First-principles data

r²SCAN shifted to the HSE06 gap predicts that In3HfF9 (No. 9) has an onset of direct absorption at 1 per μm of 3.19 eV, a computed onset above band gap of 0.20 eV, an onset of direct absorption at 10 per μm of 3.24 eV, a direct absorption at 589 nm of 0.00 per μm and an efficiency of an ideal solar cell 0.5 μm thick by direct absorption of 2.7 %.
r²SCAN+U shifted to the HSE06 gap gives K3NiF6 (No. 87) an onset of direct absorption at 1 per μm of 4.48 eV, a computed onset above band gap of 1.18 eV, an onset of direct absorption at 10 per μm of 5.42 eV, a direct absorption at 589 nm of 0.00 per μm and an efficiency of an ideal solar cell 0.5 μm thick by direct absorption of 0.4 %.